Computed values

C-type Y₂O₃, native O interstitial next to substitutional Si on the Y site (Oᵢ–Si_Y), charge -1, on the Y site with 6 O at 2.25 to 2.33 Å, atom: Y with 7 O at 2.23 to 2.77 Å, 2.3 Å from the defect
functional: HSE06 ΔSCF on r²SCAN geometries
remark: such values missed their lab check, which had only other elements
core-level Y 3d binding-energy shift (relative to the same site in the perfect crystal): 0.10 eV
core-level Y 3d binding-energy shift (relative to the mean over Y's sites in the perfect crystal): 0.07 eV

zinc-blende SiGe (F-43m), Y on Si's site, an ordered alloy, charge +1, atom: Y with 4 Ge at 2.70 to 2.86 Å and 4 Si at 3.41 to 3.42 Å, part of the defect
functional: PBEsol ΔSCF on r²SCAN geometries
remark: such values missed their lab check, which had only other elements; one k-point can split like atoms by about 0.3 eV
core-level Y 3d binding-energy shift (relative to Y on Si's site at charge -1): 0.36 eV